1. gas-phase reaction Si(OMe)3(OEt) → SiH(OMe)3 + MeCHO: PBE0-D3(BJ) (remark: not checked against measurements) HTS − H_reactants at 298 K, single step 292.5 kJ/mol, activation entropy ΔS‡ at T = 298 K and p = 1 bar for a single step -17 J/(mol K)